Simulation summary

| compound | space group | functional | result | measured |
|---|---|---|---|---|
| ScAlCO | #166 | DFT-r2SCAN | heat of formation -1.92 eV per atom | - |
| Ta₂NiRh₅ | #55 | DFT-r2SCAN | computed Eg 0.00 eV | - |
| Ba₂Ni₂I | #187 | DFT-r2SCAN | rigidity modulus 18 GPa; elastic modulus 46 GPa | - |
| HfZrSeS5 | Pm | DFT-r2SCAN | B0 30 GPa | - |
| Ir₃B₂ | #43 | DFT-r2SCAN | heat of formation -0.21 eV per atom | - |
| Sc₃AuO | #74 | DFT-HSE06 | computed Eg 0.00 eV | - |
| BaCdGa₃ | #119 | DFT-r2SCAN | computed Eg 0.00 eV | - |
| Ca₂Ga₂SeS₄ | #164 | rev-vdW-DF2 | ρ 3.37 g/cm^3; energy above the convex hull of competing phases 106 meV per atom | - |
| SrLaCuS₃(101) | #62 | DFT-r2SCAN | E_surf 0.61 J/m2 | - |
| V | Im-3m | r2SCAN+rVV10 | rigidity modulus 31 GPa; elastic modulus 89 GPa | shear modulus 48 GPa (bcc), Young's modulus 130 GPa (293 K) |
| Hf₂TaSi₂ | #127 | DFT-r2SCAN | rigidity modulus 122 GPa; elastic modulus 298 GPa | - |
| LuZnGaO₄ | #11 | DFT-r2SCAN | heat of formation -2.59 eV per atom | - |